{"compound": "RhGaAl", "space_group": "I4mm", "method": "r²SCAN", "permittivity at 633 nm (ε1)": 14, "permittivity at 633 nm (ε2)": 11}
{"compound": "Sb₂O₆S", "space_group": "P2₁2₁2, orthorhombic", "method": "r2SCAN + SOC", "valence spin splitting [meV]": 19, "conduction spin splitting [meV]": 130}
{"compound": "NiGdCsS₃", "space_group": "P2₁/m, monoclinic", "method": "r2SCAN+rVV10", "volume [Å³ per atom]": 27.6}
{"compound": "Ca3Au5Ga6", "space_group": "Pmmn", "method": "r²SCAN", "electrons per atom (filled shells, Au 5d)": 9.6, "band centre from the Fermi level (filled shells, Au 5d) [eV]": -5.23, "electrons per atom (filled shells, Ga 4s)": 1.4, "band centre from the Fermi level (filled shells, Ga 4s) [eV]": -6.46, "electrons per atom (filled shells, Ga 4p)": 2.5, "band centre from the Fermi level (filled shells, Ga 4p) [eV]": -3.30}
{"compound": "IrLa₆Se₃S₂", "space_group": "C2/m, monoclinic", "method": "r2SCAN+rVV10", "interband ε2 (0.5 eV)": 55, "interband ε2 (0.75 eV)": 30, "interband ε2 (1 eV)": 20, "interband ε2 (1.25 eV)": 7.9, "interband ε2 (1.5 eV)": 6.9, "interband ε2 (2 eV)": 2.7}
{"compound": "Zr2AlC", "space_group": "R-3m", "method": "r²SCAN", "elastic constant (C11) [GPa]": 277, "elastic constant (C12) [GPa]": 58.4, "elastic constant (C13) [GPa]": 64.1, "elastic constant (C33) [GPa]": 219, "elastic constant (C44) [GPa]": 79.6, "elastic constant (C14) [GPa]": 37.4}
{"compound": "Co₂RbCs₃Cl₈", "space_group": "P3̄m1, trigonal", "method": "r2SCAN+U+rVV10", "energy of formation [eV per atom]": -1.75}
{"compound": "Al₃PtCa₃Si₂", "space_group": "P6̄2m, hexagonal", "method": "r²SCAN", "absorption of a small sphere in water (400 to 700 nm) [μm²/μm³]": 14, "absorption of a small sphere in water (700 to 1350 nm) [μm²/μm³]": 3.6}